Computed values

InGaZnO4 (amorphous, low density, 5.24 g/cm³), Zn atom (bonded to 4 O; 3.93 Å from the defect) at an O vacancy holding two H (charge +2; as one H on metal and a hydroxyl; the missing O was bonded to 2 Ga and 1 Zn; nearest metals Ga at 1.7 Å, Ga at 1.9 Å, In at 4.0 Å, Ga at 4.0 Å and Zn at 4.2 Å) by HSE06 on r2SCAN geometries (remark: such values missed their lab check; a learned potential made the glass) -> QCC C_Q for Zn-67 27.5 MHz